Simulation summary

bare TiN(100), adsorbed product of the step W(CO)6 → W(CO)5* + CO*, coverage 0.86 per nm²
functional: r²SCAN on r²SCAN+rVV10 geometries
remark: the program warned about the relaxation's electronic state; the product may have lower forms
work function with the adsorbate present: 4.57 eV